First-principles data

* CaLaAgSe3 (P2_1/m): r2SCAN+SOC mean electron mass 0.51 m_e